{"compound": "ordered CsPt2Se0.5S2.5", "space_group": "No. 8", "method": "PET-OMat-S (machine-learned potential)", "lowest Γ-point phonon frequency excluding acoustic modes (imaginary reported as negative) [cm⁻¹]": 32.30}
{"compound": "Co1 Ru2 Sb1", "space_group": "No. 225", "method": "r2SCAN", "lowest Γ-point phonon frequency excluding acoustic modes (imaginary reported as negative) [cm⁻¹]": 184.8}
{"compound": "Cr2NiSn3", "space_group": "Cmmm", "method": "HSE06", "remark": "doubtful", "lowest Γ-point phonon frequency excluding acoustic modes (imaginary reported as negative) [cm⁻¹]": 70.58}
{"compound": "Co1 Mg1 Ti2", "space_group": "No. 216", "method": "BEEF-vdW", "remark": "doubtful", "lowest Γ-point phonon frequency excluding acoustic modes (imaginary reported as negative) [cm⁻¹]": 122.2}
{"compound": "C2 Ga1 Ge1 Mo4", "space_group": "No. 187", "method": "MACE-MPA-0 (machine-learned potential)", "lowest Γ-point phonon frequency excluding acoustic modes (imaginary reported as negative) [cm⁻¹]": 59.07}
{"compound": "La2 Sn3 Zn5", "space_group": "No. 115", "method": "PET-OMat-S (machine-learned potential)", "lowest Γ-point phonon frequency excluding acoustic modes (imaginary reported as negative) [cm⁻¹]": -28.74}
{"compound": "ordered Hf0.5Zr0.5CoB3", "space_group": "No. 12", "method": "PBEsol", "lowest Γ-point phonon frequency excluding acoustic modes (imaginary reported as negative) [cm⁻¹]": 148.9}
{"compound": "ordered PtCdSe0.5Te1.5", "space_group": "No. 139", "method": "PET-MAD-S 1.6 (machine-learned potential)", "lowest Γ-point phonon frequency excluding acoustic modes (imaginary reported as negative) [cm⁻¹]": -62.34}
{"compound": "Al2 Rh1 Ru2 Ta1", "space_group": "No. 99", "method": "PET-OMat-S (machine-learned potential)", "lowest Γ-point phonon frequency excluding acoustic modes (imaginary reported as negative) [cm⁻¹]": 94.59}
{"compound": "C7H7IO4", "space_group": "No. 2", "method": "rVV10", "lowest Γ-point phonon frequency excluding acoustic modes (imaginary reported as negative) [cm⁻¹]": 29.96}
{"compound": "B2 Ga1 P2 Sb1", "space_group": "No. 156", "method": "PET-OMAD-S (machine-learned potential)", "lowest Γ-point phonon frequency excluding acoustic modes (imaginary reported as negative) [cm⁻¹]": 82.63}
{"compound": "ordered MnS0.5Se0.5", "space_group": "No. 141", "method": "MACE-MPA-0 (machine-learned potential)", "remark": "not the ground state", "lowest Γ-point phonon frequency excluding acoustic modes (imaginary reported as negative) [cm⁻¹]": 70.66}
{"compound": "Al1 Cs1 S2", "space_group": "No. 15", "method": "PBEsol", "lowest Γ-point phonon frequency excluding acoustic modes (imaginary reported as negative) [cm⁻¹]": 36.45}
{"compound": "Rh7 Zn1", "space_group": "No. 225", "method": "GFN1-xTB (tight binding)", "lowest Γ-point phonon frequency excluding acoustic modes (imaginary reported as negative) [cm⁻¹]": 76.20}
{"compound": "TiSi", "space_group": "Cmmm", "system": "+1.5% uniaxial strain along [001]", "method": "r2SCAN", "lowest Γ-point phonon frequency excluding acoustic modes (imaginary reported as negative) [cm⁻¹]": 143.8}
{"compound": "Nb11Cr", "space_group": "Cmmm", "method": "PET-OMat-S (machine-learned potential)", "lowest Γ-point phonon frequency excluding acoustic modes (imaginary reported as negative) [cm⁻¹]": 100.3}